Computed values

Task: estimate the r2SCAN+rVV10 result for C2H8AgAsF6N2 (No. 62).
Answer: number of electrons in occupied 2p states per F atom 5.4 and centre of gravity of the occupied F 2p states with respect to the top of the valence band -5.38 eV

Q: What does r2SCAN give for Ta4Nb5In (No. 123)?
A: The number of electrons in occupied 5p states per In atom is 2.3 and the centroid of the occupied In 5p PDOS (EF = 0) is -2.80 eV.

Q: What does r2SCAN give for Nd7Pt3 (P63mc)?
A: The number of electrons in occupied 5d states per Nd atom is 2.2, the centroid of the occupied Nd 5d PDOS (EF = 0) is -1.67 eV, the number of electrons in occupied 5d states per Pt atom is 8.9 and the centroid of the occupied Pt 5d PDOS (EF = 0) is -3.61 eV.

Task: estimate the r2SCAN result for Ag3BO3 (No. 155).
Answer: number of electrons in occupied 4d states per Ag atom 9.8, centroid of the occupied Ag 4d PDOS (EF = 0) -2.75 eV, number of electrons in occupied 2p states per B atom 1.0, centroid of the occupied B 2p PDOS (EF = 0) -5.16 eV, number of electrons in occupied 2p states per O atom 5.0 and centroid of the occupied O 2p PDOS (EF = 0) -3.75 eV

Task: estimate the r2SCAN result for HfIrPdZn (No. 119).
Answer: number of electrons in occupied 5d states per Hf atom 3.1, centroid of the occupied Hf 5d PDOS (EF = 0) -3.27 eV, number of electrons in occupied 5d states per Ir atom 8.2, centroid of the occupied Ir 5d PDOS (EF = 0) -2.92 eV, number of electrons in occupied 4d states per Pd atom 9.2 and centroid of the occupied Pd 4d PDOS (EF = 0) -3.94 eV

Task: estimate the r2SCAN result for ZrPt12In3 (No. 123).
Answer: number of electrons in occupied 4d states per Zr atom 2.9, centroid of the occupied Zr 4d PDOS (EF = 0) -3.64 eV, number of electrons in occupied 5d states per Pt atom 9.0, centroid of the occupied Pt 5d PDOS (EF = 0) -3.23 eV, number of electrons in occupied 5s states per In atom 1.2 and centroid of the occupied In 5s PDOS (EF = 0) -6.29 eV

Task: estimate the r2SCAN result for Pt6AuIn (No. 123).
Answer: number of electrons in occupied 5d states per Pt atom 9.0, centroid of the occupied Pt 5d PDOS (EF = 0) -3.11 eV, number of electrons in occupied 5d states per Au atom 9.6, centroid of the occupied Au 5d PDOS (EF = 0) -4.45 eV, number of electrons in occupied 5s states per In atom 1.1 and centroid of the occupied In 5s PDOS (EF = 0) -7.27 eV

Q: What does r2SCAN give for NaAg2YF6 (No. 12)?
A: The number of electrons in occupied 4d states per Ag atom is 9.9, the centre of gravity of the occupied Ag 4d states with respect to the top of the valence band is -0.53 eV, the number of electrons in occupied 4d states per Y atom is 1.0, the centre of gravity of the occupied Y 4d states with respect to the top of the valence band is -3.81 eV, the number of electrons in occupied 2p states per F atom is 5.7 and the centre of gravity of the occupied F 2p states with respect to the top of the valence band is -3.19 eV.

Q: What does r2SCAN+rVV10 give for C11H10N2O (No. 9)?
A: The number of electrons in occupied 2p states per N atom is 3.4 and the centre of gravity of the occupied N 2p states with respect to the top of the valence band is -4.29 eV.

Q: What does r2SCAN give for LaBi2O4Cl (P4/mmm)?
A: The number of electrons in occupied 6p states per Bi atom is 1.4, the centre of gravity of the occupied Bi 6p states with respect to the top of the valence band is -3.13 eV, the number of electrons in occupied 2p states per O atom is 4.9, the centre of gravity of the occupied O 2p states with respect to the top of the valence band is -1.86 eV, the number of electrons in occupied 3p states per Cl atom is 5.6 and the centre of gravity of the occupied Cl 3p states with respect to the top of the valence band is -1.62 eV.

Task: estimate the r2SCAN+rVV10 result for C13H9ClFNO (No. 9).
Answer: number of electrons in occupied 2p states per N atom 3.8, centre of gravity of the occupied N 2p states with respect to the top of the valence band -5.57 eV, number of electrons in occupied 3p states per Cl atom 5.0, centre of gravity of the occupied Cl 3p states with respect to the top of the valence band -3.06 eV, number of electrons in occupied 2p states per F atom 5.3 and centre of gravity of the occupied F 2p states with respect to the top of the valence band -5.84 eV

Q: What does r2SCAN give for YVRh2Bi2 (No. 31)?
A: The number of electrons in occupied 6s states per Bi atom is 1.6, the centre of gravity of the occupied Bi 6s states with respect to the top of the valence band is -11.32 eV, the number of electrons in occupied 6p states per Bi atom is 3.5 and the centre of gravity of the occupied Bi 6p states with respect to the top of the valence band is -3.07 eV.